crystal	symmetry	method	remark	E_f [eV atom⁻¹]
cubic Rb2GeF6	Fm-3m	PET-MAD-S 1.6 (machine-learned potential)	-	-3.0
YPt2Sn	Fm-3m	LDA	-	-0.9
HfSiC2	R3m	r2SCAN	doubtful	-0.2
Ti3WAl2C2	P3m1	PBE	-	-0.6